Computed values

| Formula | Symmetry | System | Theory | Remark | Result |
|---|---|---|---|---|---|
| shorted metal-ferroelectric-metal structure of Pca2_1 HfO2(001) with Ta-terminated TaN(111) as top and bottom electrodes | - | 8 cation monolayers, rocksalt TaN epitaxially strained to the ferroelectric, atomically sharp interfaces, monodomain, P referenced to the Fm-3m fluorite phase | PBEsol on r2SCAN+rVV10 geometries | the same calculation in r2SCAN+rVV10 missed its lab check; an electrode reconstructed; includes any change in the interface's bonding | electron barrier change ΔΦn upon polarization switching (away from the electrode minus toward it) -0.61 eV |
| β-silicon nitride | - | Rh_i center, net magnetization 1 μB (q = -2), 0 μB (q = -3) | DFT-r2SCAN | one charge is never the lowest (negative U); the same atoms are lower as another defect; such energies were too low in their lab check | vertical optical ionization energy, electron to the conduction band, initial charge state -3 2.10 eV; vertical luminescence energy for valence-band hole capture, initial defect charge -3 2.89 eV |
| titanium | P6_3/mmc | bound vacancy–hydrogen pair, H adjacent to 5 Ti | DFT-r2SCAN | - | smallest ħω of the three localized H modes in a rigid host lattice 123 meV; ħω_2 of H in the frozen host (ω1 ≤ ω2 ≤ ω3) 125 meV; highest vibrational mode energy ħω of H (host atoms fixed) 133 meV |
| amorphous indium gallium zinc oxide with an atomic ratio of In:Ga:Zn = 1:3:6 | - | O atom (bonded to 2 Ga and 2 Zn at 1.88 to 2.05 Å), defect-free, melt-quenched sample 4 | DFT-r2SCAN | such values missed their lab check; a learned potential made the glass | nuclear quadrupole coupling constant C_Q of ¹⁷O 2.53 MHz; EFG tensor asymmetry 0.69 |
| MoP | P-6m2 | free-standing 1.56 nm diameter [0001] nanowire, 42 atoms per repeat, as Mo21P21 | DFT-r2SCAN | magnetic here, unlike the bulk, perhaps spuriously | mean change in bond length after relaxation, relative to the as-cut structure -0.8 %; maximum internuclear distance across the wire 15.0 Å |
| fluorinated monoclinic HfO2(-111) surface at a F coverage of 18.3 nm⁻² | - | ligand transfer F* + SiCl4 → Cl* + SiFCl3, which hands Cl to a top Hf atom (originally bonded to 5 F and 3 O; already with 1 Cl in place of as many F), cell area 1.31 nm² | RPBE//r2SCAN+rVV10 | not checked against measurements; the starting surface has a lower form; the surface is metastable, as it has a lower form | adsorption energy before reaction (negative if bound) 0.35 eV; reaction energy from the separated reactants to the separated products 1.23 eV; ΔE from separated reactants to adsorbed products, prior to desorption 1.95 eV; E_des of the gaseous product -0.72 eV |
| a-InGaZnO4 (cooling rate 270 K/ps) | - | Zn atom (bonded to 5 O; 3.71 Å from the defect) at an O vacancy (charge +2; the missing O was bonded to 1 In, 1 Ga and 1 Zn; nearest metals Ga at 1.7 Å, Zn at 2.4 Å, In at 2.9 Å, Zn at 3.1 Å and In at 3.6 Å) | LAK on r2SCAN geometries | such values missed their lab check; a learned potential made the glass; the structure isn't a minimum in HSE06 | ⁶⁷Zn quadrupolar coupling constant C_Q 7.7 MHz |
| Rh(CH3C(O)CHC(CH2)O) adsorbed on Si-terminated MnP-type RhSi(011) (axes b < a < c) | - | - | optB88-vdW//rev-vdW-DF2 | the same calculation in rev-vdW-DF2 missed its lab check | ΔE_form (ref. Rh(s), CH4(g), H2O(g), H2(g)) 4.13 eV |
| TiN(100) (clean surface) | - | reaction BuSH → SH* + C4H9* (BuSH = butanethiol), supercell area of 1.16 nm² | optB88-vdW//r2SCAN+rVV10 | not checked against measurements | adsorbed-product state energy with respect to the isolated reactants -1.47 eV |
| polar Pca2₁ phase of HfO2 with 37.5 cat.% Ce | - | fully relaxed, one Hf20Ce12O64 special quasirandom structure (SQS), single-domain, x_1 along the long axis and x_3 along P, with P referenced to fluorite | r2SCAN+rVV10 | not checked against measurements; the polar phase is strongly distorted; functionals disagree widely | piezoelectric charge coefficient (d33) -1.5 pm/V; effective piezoelectric coefficient d33,f of a clamped film along c 2.47 pm/V |
| pseudomorphic Nb on Rh(110) | - | 3 monolayers | r2SCAN+rVV10 | the slab's magnetism may be an artefact | surface work function 4.04 eV; minimum first-layer–substrate Rh distance 2.68 Å; Bader charge per atom in the first layer 0.74 e; top-layer spin magnetic moment per atom (Hirshfeld, absolute value) 0.45 μ_B; d-band center (εd) of the topmost layer relative to EF 0.77 eV |
| gas-phase dissociation InMe3(NHMe2)⁺ → InMe2(NHMe2) + CH3⁺ | - | - | ωB97M-V//ωB97X-D3(BJ) | not checked against measurements | ΔE of dissociation at 0 K 5.21 eV |
| Si(111):H with one H per top Si | - | etch step (*Si)SiF3 + HF(g) + HF(g) → *SiH + HF(g) + SiF4(g) (HF breaking the last Si-Si back bond, with a second HF as the proton's relay; once the site has reacted with 2 HF), cell area 1.15 nm² | rev-vdW-DF2//r2SCAN+rVV10 | not checked against measurements | joint adsorption energy of both molecules prior to reaction, with negative values for bound states -0.61 eV; reaction energy from the separated reactants to the separated products -1.59 eV; ΔE from separated reactants to adsorbed products, prior to desorption -2.03 eV; co-desorption energy of the two gaseous products 0.44 eV |
| the gas-phase dissociative ionization e⁻ + n-C3F7I → CF2ICF2 + CF3⁺ + 2 e⁻ | - | parent molecule: heptafluoro-1-iodopropane | PBE0-D3(BJ)//ωB97X-D3(BJ) | - | thermodynamic threshold (T = 0 K) 12.64 eV |
| nickel disilicide | Fm-3m | freestanding (111) thin film (t = 0.62 nm), 6 atomic planes, both sides ending in Si 0.78 Å above the adjacent Ni plane as cut, ordered F overlayer adsorbed on the upper side at 8 atoms nm⁻², current in the [1-21] direction at 300 K | DFT-r2SCAN | not checked against measurements | ballistic conductance per unit width 5.65 G₀/nm; ballistic conductance per unit cross-sectional area 0.704 ×10¹⁵ S/m²; ballistic G/A as a fraction of the bulk value 1.23; conductivity relative to bulk at the same constant relaxation time 1.30 |
| monoclinic HfO2(010) between TiN(001) electrodes | - | Hf atom (bonded to 5 O at 1.99 to 2.21 Å and 1 N at 2.17 Å; bonded to the added O; 2.2 Å into the monoclinic HfO2(010) from the electrode's outer plane) at interstitial O (2.1 Å into the monoclinic HfO2(010) from the electrode's outer plane) in a stack | LAK ΔSCF on r2SCAN geometries | atoms' shifts narrowly missed their lab check; one small model of the interface; the stack has a lower, rebuilt form; includes a wider rearrangement of the stack; atoms move off their sites; a final state screened by an electron from the metal, up to 1 eV under the poorly screened one; the oxide's binding energies are probably too high | Fermi-referenced Hf 4f binding energy of the solid minus the vacuum-referenced value for HfF4 gas -8.66 eV |
| tantalum monocarbide | Fm-3m | vacancy-mediated migration of Ag, Ta-site substitutional–vacancy pair, vacancy also on the Ta site | RPBE on r2SCAN geometries | not checked against measurements | binding energy of the solute–vacancy pair (positive values mean binding) -0.10 eV |
| combined attack of HF and H3O⁺ in water that cleaves the Hf–N bond of the oxidized hafnium nitride surface model Hf(OH)3-NHHf(OH)3 | - | with 3 extra waters treated explicitly, 1 mol L⁻¹ preassembled etchant, metal first coordinates the incoming group | LC-ωPBE-D3(BJ)/SMD//B3LYP-D4 | this method missed its lab check; the change with temperature is unreliable; rough, as its top isn't a saddle; the metal has fewer neighbors than in many solids, so may react far more easily than its film; the metal may hold too few waters; ωB97M-V's barriers on metals are below measured ones; forms with a further bridge, which can be much lower, were left out | decadic logarithm of the Eyring–Polanyi rate per bond in s⁻¹ at 80 °C with the pre-formed etchant complex at 1 mol dm⁻³ 2.6 |
| wurtzite AlN doped with 8.33% Nd on the cation sites | - | unstressed, disorder represented by a single Al44Nd4N48 quasirandom cell | HSE06 on r2SCAN+rVV10 geometries | this method missed its lab check; 4f levels left out | calculated electronic band gap (counting any defect levels) 4.58 eV |
| freestanding (110)-oriented rutile SnO2 (P42/mnm) film 3 cation layers thick | - | adsorbate-free | r2SCAN+rVV10 | not checked against measurements | effective coordination number (ECN) in cation layer 1 from the surface, top and bottom averaged 5.4; effective coordination number (ECN) in cation layer 2 from the surface, top and bottom averaged 6.0 |
| gaseous PdF4⁻ | - | doublet, anion of: palladium tetrafluoride | ωB97X-D3(BJ) | - | shortest Pd–F bond length (central atom to ligand) 1.867 Å; longest Pd–F distance from the central atom to a ligand 1.929 Å; θ_min(F–Pd–F) 90 deg; max. bond angle F-Pd-F 180 deg |
| self-adatom on Ir(211) precovered with 16.4 B atoms nm⁻² | - | A = 1.09 nm² | RPBE//rev-vdW-DF2 | the same calculation in rev-vdW-DF2 missed its lab check on clean surfaces; the surface itself rearranges; an adsorbed state may be short-lived | E_f vs. bulk Ir -0.29 eV; ΔΔE_ads vs. clean surface (positive = weaker binding) -0.76 eV |
| gas-phase dissociation GeMe3(OtBu) → GeMe3 + OtBu | - | - | PBE0-D3(BJ)//ωB97X-D3(BJ) | not checked against measurements | bond dissociation energy D_0 3.82 eV |
| thermal ALD of CoAl on Al/Co-terminated CoAl(110) from CoH(PF3)4, then AlI3, then H2 | - | doses: 10 Pa for 2 s then 100 Pa for 10 s then 100 Pa for 10 s, with 5 s purges | a mean-field microkinetic model on rev-vdW-DF2 (worse than guessing on published processes) | this model missed its lab check; growth from the precursor alone may be false; no growth of CoAl, with solid Co2P favoured; that may be false, as this functional puts deposition too far uphill; not yet steady | net Al gain per ALD cycle at a substrate temperature of 200 °C 0.00 atoms/nm²; net Co gain per ALD cycle at a substrate temperature of 200 °C 0.0083 atoms/nm² |